Computed values

Calculations on SiMe3F adsorbed on bare C54-TiSi2(001) (coverage 0.64 per nm², intact) with rev-vdW-DF2 (remark: not checked against measurements; the thin slab distorts; the surface is metastable, as it has a lower form; at best metastable, as a reacted form is lower in r2SCAN+rVV10) yield an electronic adsorption energy ΔE_ads, exothermic negative of -0.87 eV. With HSE06-D3//r2SCAN+rVV10, we obtain for SiMe3(NHSiMe3) adsorbed on amorphous SiO2 with 4.1 OH per nm² (coverage 0.69 × 10¹⁴ cm⁻², molecular state) (remark: the same calculation in r2SCAN+rVV10 missed its lab check; one small patch, and a learned potential made the glass; the surface is metastable, as it has a lower form) an electronic adsorption energy ΔE_ads, exothermic negative of -1.13 eV. With HSE06-D3//r2SCAN+rVV10, we obtain for adsorbed HBr on a bare β-Si3N4 (0001) surface (coverage 0.67 × 10¹⁴ cm⁻², molecular state) (remark: not checked against measurements; the surface is metastable, as it has a lower form; at best metastable, as a reacted form is lower in r2SCAN+rVV10) an electronic adsorption energy ΔE_ads, exothermic negative of -0.95 eV. Calculations on RuCp2 adsorbed on bare anatase TiO2(101) (coverage 0.86 × 10¹⁴ cm⁻², molecular state) with ωB97M-V//r2SCAN+rVV10 (remark: not checked against measurements) yield an electronic adsorption energy ΔE_ads, exothermic negative of -0.70 eV. With RPBE-D3//r2SCAN+rVV10, we obtain for EtOH adsorbed on hydroxylated monoclinic HfO2(-111), with 2.3 terminal OH and 2.3 bridging OH per nm² (coverage 0.76 × 10¹⁴ cm⁻², molecular state) (remark: not checked against measurements) an electronic adsorption energy ΔE_ads, exothermic negative of -1.20 eV. Calculations on Al(CH3)3 adsorbed on Al-terminated θ-CuAl2(001) precovered with 1.6 acac per nm² (1.83 nm² cell, acac: acetylacetonate) with r2SCAN+rVV10//rev-vdW-DF2 (remark: the same calculation in rev-vdW-DF2 missed its lab check on clean surfaces; the surface itself rearranges) yield an adsorbate binding energy (negative = attractive) of -1.13 eV. Calculations on 1,2,4-triazole adsorbed on Ru(0001), with a quarter layer of O in hcp hollows (2×2) (coverage 0.99 × 10¹⁴ cm⁻², molecular state) with vdW-DF2 (remark: not checked against measurements) yield an electronic adsorption energy ΔE_ads, exothermic negative of -1.29 eV. Calculations on SF4 on an initially clean (110) surface of RuAl (coverage 1.00 × 10¹⁴ cm⁻², molecular state) with rev-vdW-DF2 (remark: the same calculation in r2SCAN+rVV10 missed its lab check; at best metastable, as a reacted form is lower in r2SCAN+rVV10) yield an electronic adsorption energy ΔE_ads, exothermic negative of -0.22 eV. Calculations on C6H5NH2 adsorbed on bare Cu(100) (coverage 0.99 × 10¹⁴ cm⁻², molecular state) with vdW-DF2 (remark: the same calculation in r2SCAN+rVV10 missed its lab check) yield an electronic adsorption energy ΔE_ads, exothermic negative of -0.74 eV. Calculations on AlHF2 on Al-terminated Al3Ta(110) with optB88-vdW//rev-vdW-DF2 (remark: the same calculation in rev-vdW-DF2 missed its lab check) yield an adsorbate binding energy (negative = attractive) of -2.10 eV and a formation energy relative to Al(s), HF(g) and H2(g) of -4.59 eV. With rev-vdW-DF2, we obtain for CpH adsorbed on Al-terminated Al3Ti(110) (remark: this method missed its lab check) an adsorbate binding energy (negative = attractive) of -0.83 eV and an energy of formation from CH4(g) and H2(g) of 5.17 eV. With HSE06-D3//r2SCAN+rVV10, we obtain for HCl adsorbed on the hydroxylated (10-10) surface of wurtzite ZnO carrying 3.0 terminal OH, 3.0 bridging OH and 3.0 H2O per nm² (coverage 0.75 × 10¹⁴ cm⁻², molecular state) (remark: not checked against measurements; at best metastable, as a reacted form is lower in r2SCAN+rVV10) an electronic adsorption energy ΔE_ads, exothermic negative of -0.48 eV.